Cd₃Zn₅S₄Se₄ (space group P3m1) by r²SCAN => length of lattice vector a 4.014 Å, unit-cell edge length c 26.65 Å
Sr₂Au₃Sn₄Ge (space group P-4m2), neutral interstitial gold, 30-atom cell, from the pure elements by HSE (remark: doubtful: it includes the strain energy of another functional's geometry) => formation energy 1.25 eV
Ca₅In₂ (space group C2/c), indium-site mercury, 1 in 8 by GGA-PBEsol => density of electronic states g(E) within roughly 0.4 eV on either side of the Fermi level 0.715 states/eV per atom
HfVCo₄ (space group F-43m), hafnium-site scandium, 1 in 4 by r²SCAN (remark: doubtful) => total spin moment per cell 29.3 μ_B